DFT results

[WC] CaFe₇O₁₂ (Im3̄) (remark: not the ground state): E_f = -1.46 eV per atom
[r2SCAN] WCo₅ (Cmmm), (001) in-plane biaxial strain of -1.2%: magnetization M = 0.93 μB per atom